Relaxed structures from a DFT study of interstitial Ni at the perfect screw dislocation in GaP (F-43m)

They can include metastable forms and reference structures, such as a clean host or a free molecule. Learned potentials proposed many of the starting structures, and made any amorphous part.

The defect in the dipole's cell (Ga288NiP288, charge +1, net moment 0.8 μB), relaxed in r2SCAN:
577
Lattice="20.4179 -18.8984 1.9269 19.8643 18.8984 -1.9277 0 0 15.4207" pbc="T T T"
Ga 28.946 9.831 -0.949
P 13.307 8.99 -0.715
P 26.708 9.086 -0.74
P 24.483 5.94 -0.553
Ga 13.303 6.63 -0.645
Ga 15.531 9.79 -0.572
Ga 22.23 9.865 -0.554
Ga 24.45 13.033 -0.582
P 17.792 5.89 -0.484
Ga 20.013 6.698 -0.472
P 20.005 9.059 -0.512
P 15.53 12.151 -0.536
P 22.223 12.227 -0.493
Ga 17.75 12.96 -0.454
Ga 17.819 3.533 -0.342
P 17.73 15.319 -0.31
Ga 19.942 16.139 -0.286
Ga 32.553 0.344 -0.015
Ga 39.153 0.388 0.021
P 19.871 18.494 -0.03
Ga 5.564 0.46 0.096
P 24.69 -3.526 0.386
Ga 13.571 -2.842 0.369
P 5.475 2.808 0.371
Ga 34.602 3.488 0.41
Ga 26.915 -2.734 0.485
Ga 28.82 0.318 0.609
P 32.38 2.665 0.572
Ga 7.7 3.557 0.61
Ga 11.347 -6.054 0.739
P 11.39 -3.735 0.66
P 7.7 5.928 0.714
P 29.225 -6.672 0.821
Ga 30.085 6.655 0.836
P 30.08 9.025 0.926
Ga 9.931 6.672 1.032
P 9.939 9.038 0.955
P 9.087 -6.705 1.065
P 27.846 5.904 1.103
Ga 31.452 -5.922 1.175
Ga 27.844 3.539 1.156
Ga 12.181 9.775 1.175
Ga 25.589 9.88 1.222
P 31.436 -3.539 1.274
P 12.235 2.681 1.296
P 14.435 5.859 1.326
P 25.589 12.247 1.299
Ga 6.766 -2.663 1.447
Ga 16.66 6.658 1.422
Ga 23.36 6.726 1.381
P 16.654 9.02 1.372
P 23.358 9.088 1.356
Ga 18.878 9.826 1.417
Ga 14.41 12.926 1.384
P 4.554 -3.5 1.515
Ga 33.675 -2.818 1.545
P 10.3 -0.552 1.503
P 25.619 2.761 1.5
Ga 14.449 3.497 1.471
P 21.137 5.92 1.462
P 18.869 12.186 1.467
Ga 21.09 12.995 1.459
P 18.942 2.743 1.62
Ga 21.155 3.559 1.601
P 21.059 15.354 1.614
Ga 12.437 0.355 1.847
P 33.594 -0.467 1.912
P 16.814 -0.433 1.95
P 23.371 -0.394 1.926
Ga 2.198 0.423 1.924
Ga 19.017 0.389 1.898
Ga 25.544 0.398 1.851
P 6.686 -0.324 2.003
Ga 35.815 0.363 1.958
P 19.228 -16.154 2.2
Ga 21.442 -15.335 2.216
P 21.324 -3.552 2.208
Ga 16.878 -2.791 2.192
P 14.666 -3.606 2.315
Ga 23.536 -2.74 2.251
P 35.741 2.712 2.291
Ga 4.362 3.588 2.31
P 21.418 -12.975 2.351
Ga 16.943 -12.243 2.392
Ga 23.64 -12.171 2.426
P 16.932 -9.881 2.445
Ga 19.156 -9.077 2.399
P 19.142 -6.716 2.352
Ga 14.677 -5.967 2.443
Ga 21.362 -5.91 2.359
P 14.717 -13.047 2.485
P 23.637 -9.807 2.456
P 25.864 -6.639 2.518
P 28.124 -3.481 2.542
Ga 10.194 -2.801 2.497
Ga 12.454 -9.118 2.644
Ga 25.862 -9.002 2.587
P 8.824 2.887 2.624
Ga 31.239 3.511 2.62
P 12.455 -6.76 2.663
Ga 28.106 -5.862 2.695
P 31.224 5.875 2.714
Ga 8.743 0.565 2.896
Ga 28.951 9.843 2.901
P 11.078 5.872 3.025
P 32.607 -6.769 3.093
Ga 7.963 -5.865 3.052
Ga 28.803 0.616 3.095
P 28.971 2.926 3.116
Ga 11.076 3.5 3.123
Ga 26.72 6.701 3.086
P 13.301 9.012 3.15
P 26.717 9.071 3.105
P 7.985 -3.487 3.216
Ga 13.307 6.647 3.217
Ga 30.341 -2.807 3.254
P 24.486 5.939 3.295
P 20.003 9.052 3.342
Ga 15.53 9.795 3.286
Ga 22.228 9.858 3.299
P 15.526 12.156 3.324
Ga 24.447 13.026 3.265
P 34.822 -3.613 3.448
Ga 24.499 3.582 3.422
P 17.786 5.879 3.372
Ga 20.008 6.691 3.382
P 22.222 12.22 3.359
Ga 17.747 12.963 3.405
Ga 3.408 -2.723 3.5
P 15.585 2.704 3.457
P 22.282 2.775 3.543
Ga 17.806 3.518 3.516
Ga 37.033 -2.793 3.563
P 17.722 15.323 3.553
Ga 19.935 16.143 3.575
P 3.267 -0.377 3.833
P 36.989 -0.436 3.82
P 26.757 -0.336 3.797
Ga 15.624 0.358 3.821
Ga 22.307 0.422 3.826
P 19.86 18.498 3.845
P 13.378 -0.458 3.92
P 20.125 -0.408 3.851
Ga 5.447 0.428 3.916
Ga 32.594 0.365 3.935
Ga 39.186 0.389 3.856
P 22.566 -16.121 4.121
P 17.999 -3.581 4.133
Ga 20.209 -2.763 4.107
Ga 18.097 -15.375 4.158
P 24.687 -3.502 4.238
Ga 13.52 -2.809 4.223
P 5.488 2.799 4.227
P 18.07 -13.014 4.3
Ga 20.293 -12.204 4.287
P 20.282 -9.842 4.329
P 22.496 -6.673 4.311
Ga 18.025 -5.941 4.274
Ga 26.903 -2.68 4.322
P 30.451 -0.554 4.282
Ga 34.609 3.501 4.277
P 24.76 -12.952 4.359
Ga 15.813 -9.107 4.388
Ga 22.508 -9.037 4.368
P 15.806 -6.747 4.356
Ga 24.722 -5.867 4.402
P 32.389 2.689 4.448
Ga 13.596 -12.262 4.456
Ga 26.984 -12.166 4.531
P 13.59 -9.907 4.527
P 26.985 -9.807 4.537
P 11.275 -3.511 4.495
Ga 7.69 3.674 4.506
Ga 11.297 -5.908 4.585
P 7.684 6.005 4.583
P 29.23 -6.7 4.679
Ga 30.077 6.681 4.702
Ga 29.221 -9.061 4.758
P 9.941 9.049 4.813
P 30.08 9.044 4.781
P 9.079 -6.684 4.923
Ga 9.937 6.685 4.887
Ga 31.491 -6.054 5.009
P 27.833 5.961 5.011
P 31.535 -3.733 5.093
Ga 27.814 3.61 5.108
Ga 12.178 9.789 5.058
Ga 25.583 9.877 5.064
P 12.223 2.633 5.182
P 14.431 5.841 5.182
Ga 23.36 6.721 5.234
P 16.655 9.015 5.226
P 23.356 9.082 5.208
P 25.577 12.238 5.15
Ga 6.785 -2.699 5.275
Ga 14.443 3.471 5.337
P 21.137 5.92 5.315
Ga 16.657 6.651 5.278
Ga 18.88 9.824 5.271
P 18.874 12.186 5.321
Ga 14.406 12.927 5.25
Ga 21.097 12.998 5.311
P 4.561 -3.514 5.363
Ga 33.72 -2.844 5.39
P 25.605 2.813 5.368
Ga 8.714 0.524 5.514
P 18.944 2.743 5.473
Ga 21.158 3.562 5.453
P 21.071 15.359 5.465
P 33.783 -0.488 5.73
P 16.81 -0.439 5.75
Ga 19.003 0.388 5.731
Ga 25.633 0.466 5.676
P 6.577 -0.372 5.791
P 23.438 -0.368 5.772
Ga 2.2 0.423 5.813
Ga 35.937 0.364 5.798
Ga 12.348 0.32 5.916
Ga 16.872 -2.793 6.034
P 19.232 -16.155 6.052
Ga 21.445 -15.34 6.067
P 14.662 -3.61 6.14
P 21.335 -3.54 6.069
Ga 23.547 -2.718 6.11
P 35.763 2.707 6.14
P 21.42 -12.979 6.205
P 19.147 -6.709 6.212
Ga 21.369 -5.901 6.217
Ga 4.361 3.588 6.151
Ga 16.946 -12.237 6.251
Ga 23.642 -12.173 6.281
P 16.935 -9.875 6.305
P 23.632 -9.813 6.31
Ga 19.159 -9.071 6.257
Ga 14.678 -5.969 6.284
P 14.721 -13.037 6.351
Ga 25.86 -9.024 6.437
P 25.851 -6.661 6.366
P 28.086 -3.519 6.362
P 8.82 2.763 6.414
Ga 12.454 -9.11 6.469
P 12.45 -6.75 6.46
Ga 28.083 -5.884 6.537
Ga 31.19 3.51 6.487
Ga 10.194 -2.894 6.564
P 30.438 -0.577 6.565
P 31.209 5.877 6.571
Ga 28.946 9.844 6.761
Ga 7.944 -5.878 6.916
Ga 30.335 -2.905 6.9
P 10.287 -0.569 6.908
P 11.065 5.868 6.876
Ga 26.691 6.771 6.949
P 32.596 -6.752 6.996
P 28.951 2.8 6.986
Ga 11.037 3.501 6.953
P 13.308 8.989 7.002
P 26.702 9.116 6.967
P 7.946 -3.514 7.101
Ga 13.303 6.629 7.069
Ga 15.533 9.79 7.142
Ga 24.453 13.03 7.124
P 17.796 5.89 7.228
P 24.479 5.953 7.158
Ga 20.017 6.698 7.239
P 20.009 9.058 7.198
Ga 22.235 9.864 7.154
P 15.531 12.151 7.18
P 22.226 12.226 7.216
P 34.812 -3.614 7.327
Ga 3.422 -2.716 7.35
P 15.613 2.711 7.319
Ga 24.489 3.594 7.3
Ga 17.751 12.959 7.258
Ga 37.023 -2.794 7.43
P 22.275 2.781 7.403
Ga 17.823 3.533 7.371
P 17.73 15.318 7.406
Ga 19.941 16.138 7.427
Ga 32.503 0.318 7.571
P 3.35 -0.366 7.697
P 20.111 -0.399 7.701
P 26.674 -0.381 7.655
P 36.972 -0.44 7.717
Ga 15.786 0.369 7.675
Ga 22.314 0.425 7.664
Ga 39.165 0.388 7.734
P 19.869 18.493 7.689
P 13.636 -0.483 7.759
Ga 5.566 0.461 7.808
Ga 28.792 0.565 7.802
P 22.564 -16.119 7.981
Ga 18.109 -15.368 8.014
P 17.989 -3.572 7.986
Ga 20.202 -2.756 7.961
Ga 20.298 -12.203 8.14
Ga 18.019 -5.933 8.129
P 24.689 -3.515 8.09
Ga 13.573 -2.839 8.08
P 5.477 2.808 8.082
Ga 34.592 3.474 8.114
P 18.077 -13.011 8.154
P 24.763 -12.949 8.218
P 20.286 -9.843 8.183
Ga 15.805 -9.1 8.245
Ga 22.509 -9.038 8.223
P 15.796 -6.737 8.213
P 22.497 -6.677 8.167
Ga 26.91 -2.707 8.179
Ga 13.581 -12.248 8.313
Ga 24.721 -5.876 8.255
P 32.366 2.638 8.265
Ga 7.7 3.559 8.321
Ga 26.982 -12.145 8.416
P 13.573 -9.88 8.382
P 26.985 -9.789 8.405
Ga 11.349 -6.049 8.449
P 11.392 -3.731 8.371
P 7.702 5.93 8.425
P 29.222 -6.676 8.53
Ga 29.227 -9.046 8.617
Ga 30.083 6.696 8.56
P 30.085 9.056 8.641
Ga 9.932 6.675 8.743
P 9.939 9.042 8.665
P 9.088 -6.695 8.775
P 27.823 6.028 8.844
Ga 31.443 -5.908 8.868
Ga 27.828 3.705 8.906
Ga 12.176 9.792 8.883
Ga 25.587 9.892 8.938
P 31.424 -3.519 8.952
P 12.235 2.682 9.007
P 14.437 5.86 9.038
P 25.589 12.256 9.012
Ga 16.662 6.66 9.133
Ga 23.361 6.733 9.095
P 16.656 9.021 9.084
P 23.359 9.094 9.069
Ga 18.88 9.826 9.128
Ga 14.401 12.942 9.093
P 4.556 -3.502 9.224
Ga 33.669 -2.806 9.24
Ga 6.767 -2.663 9.157
P 10.3 -0.55 9.213
P 25.633 2.809 9.215
Ga 14.45 3.498 9.182
P 21.139 5.923 9.175
P 18.87 12.187 9.179
Ga 21.092 12.994 9.169
P 18.947 2.745 9.335
Ga 21.16 3.562 9.316
P 21.059 15.353 9.326
P 33.549 -0.459 9.552
P 23.413 -0.373 9.632
Ga 2.197 0.422 9.638
Ga 12.436 0.357 9.558
Ga 19.023 0.391 9.62
Ga 25.594 0.441 9.556
Ga 35.785 0.358 9.639
P 16.819 -0.43 9.666
P 6.687 -0.324 9.715
P 19.233 -16.155 9.91
Ga 21.445 -15.335 9.926
P 21.336 -3.542 9.919
Ga 16.883 -2.788 9.905
P 14.67 -3.6 10.027
Ga 23.55 -2.722 9.962
P 35.74 2.708 9.991
Ga 4.363 3.588 10.021
P 21.419 -12.975 10.062
Ga 16.94 -12.247 10.102
Ga 23.64 -12.171 10.136
Ga 19.158 -9.075 10.109
P 19.146 -6.712 10.063
Ga 21.368 -5.902 10.07
P 14.713 -13.054 10.192
P 16.933 -9.882 10.155
P 23.636 -9.807 10.166
P 25.86 -6.639 10.225
Ga 14.682 -5.96 10.154
P 28.105 -3.488 10.227
Ga 10.195 -2.798 10.209
Ga 25.86 -9.002 10.297
Ga 28.907 0.612 10.342
P 8.824 2.888 10.335
Ga 31.233 3.512 10.313
Ga 12.461 -9.103 10.357
P 12.46 -6.748 10.374
Ga 28.097 -5.862 10.399
P 31.229 5.878 10.417
Ga 8.743 0.567 10.606
Ga 28.953 9.855 10.62
P 11.078 5.875 10.735
P 32.597 -6.747 10.798
Ga 7.964 -5.86 10.764
P 28.973 2.914 10.769
Ga 11.076 3.502 10.834
Ga 26.709 6.748 10.828
P 26.712 9.105 10.836
P 7.986 -3.484 10.927
Ga 30.304 -2.769 10.903
Ga 13.305 6.654 10.925
P 13.298 9.022 10.856
P 24.485 5.954 11.015
Ga 15.528 9.803 10.995
Ga 22.229 9.86 11.013
P 15.52 12.165 11.032
Ga 24.448 13.026 10.98
Ga 24.503 3.595 11.134
P 17.787 5.88 11.083
Ga 20.009 6.692 11.094
P 20.004 9.053 11.054
P 22.223 12.221 11.072
Ga 17.744 12.968 11.113
P 34.804 -3.595 11.158
Ga 3.408 -2.726 11.21
P 15.585 2.705 11.168
Ga 17.807 3.519 11.227
Ga 37.019 -2.788 11.271
P 22.291 2.78 11.259
P 17.714 15.329 11.26
Ga 19.929 16.144 11.284
P 3.267 -0.378 11.545
P 36.953 -0.432 11.522
P 26.889 -0.291 11.458
Ga 15.623 0.359 11.533
Ga 22.349 0.426 11.542
P 13.378 -0.456 11.631
P 20.155 -0.401 11.566
Ga 32.557 0.349 11.61
Ga 5.447 0.428 11.627
Ga 39.16 0.388 11.564
P 19.847 18.499 11.551
P 30.398 -0.506 11.695
P 22.567 -16.121 11.833
P 18.008 -3.576 11.844
Ga 20.22 -2.758 11.819
Ga 18.096 -15.377 11.864
P 24.707 -3.485 11.945
Ga 13.521 -2.806 11.934
P 5.488 2.8 11.938
P 18.071 -13.014 12.009
Ga 20.293 -12.203 11.997
P 20.285 -9.839 12.039
P 22.504 -6.665 12.021
Ga 18.031 -5.937 11.985
Ga 26.924 -2.641 12.012
Ga 34.612 3.5 11.976
P 24.762 -12.95 12.069
Ga 15.817 -9.104 12.098
Ga 22.511 -9.031 12.078
P 15.811 -6.744 12.066
Ga 24.731 -5.854 12.111
P 32.403 2.681 12.127
Ga 13.598 -12.26 12.163
Ga 26.986 -12.162 12.242
P 13.595 -9.904 12.235
P 26.986 -9.803 12.246
P 11.276 -3.507 12.207
Ga 7.69 3.676 12.217
Ga 11.299 -5.902 12.298
P 7.685 6.007 12.293
P 29.23 -6.688 12.385
Ga 30.088 6.671 12.411
Ga 29.222 -9.052 12.468
P 30.083 9.036 12.491
P 9.941 9.055 12.522
P 9.081 -6.674 12.638
Ga 9.937 6.69 12.596
Ga 31.485 -6.012 12.714
P 27.849 5.94 12.713
P 31.508 -3.682 12.774
Ga 27.844 3.577 12.781
Ga 12.176 9.802 12.763
Ga 25.58 9.884 12.793
P 12.222 2.633 12.891
P 14.43 5.843 12.889
P 16.653 9.018 12.933
P 23.354 9.085 12.925
P 25.575 12.243 12.871
Ga 6.785 -2.698 12.987
Ga 14.441 3.473 13.045
P 21.135 5.921 13.028
Ga 16.655 6.653 12.987
Ga 23.357 6.723 12.951
Ga 18.878 9.826 12.98
P 18.872 12.189 13.028
Ga 14.401 12.938 12.959
Ga 21.095 12.999 13.022
P 4.561 -3.513 13.075
Ga 33.697 -2.816 13.103
P 25.624 2.817 13.076
Ga 8.714 0.525 13.224
P 18.944 2.743 13.183
Ga 21.158 3.562 13.163
P 21.069 15.361 13.173
Ni 29.461 0.584 13.335
Ga 19.01 0.388 13.436
Ga 25.74 0.472 13.364
P 33.72 -0.462 13.457
P 6.577 -0.372 13.502
P 16.815 -0.439 13.457
P 23.513 -0.358 13.485
Ga 2.191 0.422 13.521
Ga 35.892 0.36 13.507
Ga 12.346 0.32 13.627
Ga 16.873 -2.793 13.743
P 19.226 -16.156 13.761
Ga 21.44 -15.341 13.777
P 14.663 -3.61 13.849
P 21.349 -3.533 13.78
Ga 23.566 -2.712 13.819
P 35.755 2.709 13.849
P 21.419 -12.98 13.915
P 19.152 -6.706 13.923
Ga 21.375 -5.897 13.928
Ga 4.359 3.587 13.86
Ga 16.947 -12.236 13.96
Ga 23.642 -12.173 13.991
P 16.938 -9.874 14.015
P 23.634 -9.811 14.02
Ga 19.162 -9.069 13.968
Ga 14.679 -5.97 13.994
P 14.724 -13.038 14.056
Ga 25.863 -9.02 14.146
P 25.857 -6.655 14.076
P 28.093 -3.502 14.071
P 8.819 2.764 14.124
Ga 12.456 -9.112 14.179
P 12.451 -6.752 14.17
Ga 28.088 -5.87 14.245
Ga 31.216 3.454 14.157
Ga 10.193 -2.894 14.276
P 31.212 5.837 14.272
Ga 7.943 -5.876 14.632
Ga 30.343 -2.907 14.626
P 10.286 -0.569 14.62
P 29.028 2.557 14.562
P 11.064 5.869 14.585
P 32.59 -6.735 14.7
Ga 11.037 3.502 14.662
Ga 26.707 6.731 14.66
P 7.946 -3.513 14.814
P 30.491 -0.593 14.772
P 34.802 -3.602 15.034
P 15.61 2.711 15.027
Ga 24.491 3.581 15.006
Ga 37.015 -2.788 15.14
Ga 3.42 -2.715 15.06
P 22.276 2.776 15.11
P 3.348 -0.365 15.403
P 20.119 -0.401 15.402
P 26.696 -0.408 15.42
P 36.955 -0.435 15.424
Ga 15.783 0.368 15.38
Ga 22.327 0.419 15.357
P 13.635 -0.485 15.466
P 22.56 -16.119 15.69
Ga 18.102 -15.37 15.723
P 17.989 -3.573 15.695
Ga 20.203 -2.757 15.668
Ga 20.297 -12.205 15.85
Ga 18.018 -5.935 15.839
P 18.076 -13.012 15.864
P 24.762 -12.949 15.927
P 20.285 -9.844 15.894
Ga 22.509 -9.041 15.933
P 15.795 -6.741 15.922
P 22.496 -6.681 15.878
Ga 13.579 -12.262 16.02
Ga 15.803 -9.104 15.955
Ga 24.721 -5.884 15.967
Ga 26.982 -12.145 16.126
P 13.571 -9.892 16.09
P 26.986 -9.788 16.116
Ga 29.227 -9.043 16.328
